CdSSe$_4$Zn$_4$ in Imm2, fluorine dopant on a selenium site ($\mathrm{F_{Se}}$), Wyckoff 4d, x = 0, y = 0.3, z = 0.27 by r2SCAN with HSE06 band edges → trap level E$_t$ − E$_v$ (+/-) 2.03 eV, trap depth E$_c$ − E$_t$ (+/-) 0.27 eV